| Formula | Symmetry | System | Functional | Remark | Result |
|---|---|---|---|---|---|
| ZnRh5W4(101) surface | P4/mmm | 8.2 Å thick | HSEsol | - | work function 4.31 eV |
| zinc indium selenide | P-42m | - | vdW-DF | - | elastic constant C33 45.24 GPa; elastic constant C44 23.67 GPa; Poisson's ratio (Hill average) 0.275; longitudinal speed of sound in a polycrystal 3.374 km/s; transverse speed of sound in a polycrystal 1.881 km/s; elastic Debye temperature 200.2 K |
| MoCr2WZr2 | C2/m | - | LDA | doubtful: it includes the strain energy of another functional's geometry | energy of mixing from Zr2WMo3 and Zr2WCr3 in the R-3m structure 10.85 meV/atom |
| Co2LiIO6 | R3 | - | HSE06 | doubtful: it includes the strain energy of another functional's geometry | formation energy -0.97 eV/atom |
| Al2CeGe2 | P-3m1 | - | HSE12s | - | theoretical band gap 0.00 eV |
| NiRb2Sb2(100) surface | Cmcm | 11.0 Å thick | HISS+SOC | doubtful: the gap is so narrow that the bands may be crossed or inverted | theoretical band gap 0.11 eV |
| SnPt2Se6 | - | Pb substituting for Sn in a sheet, 1 in 4 | PBEsol | - | substitution energy 0.99 eV |
| YMnAu4 | P4/mmm | (110) surface, 5.0 Å film | HSE06 | - | work function 3.88 eV |